DFT results

magnesium mercury zinc sulfide MgHgZnS3 in Imm2, No. 44
functional: HSE12s
calculated minimum vertical band gap: 2.366 eV

Zr-Co-Ru-Sn compound Zr3CoRuSn3 in P-62c, No. 190
functional: PET-OMat-S (machine-learned potential)
enthalpy of formation: -0.47 eV atom⁻¹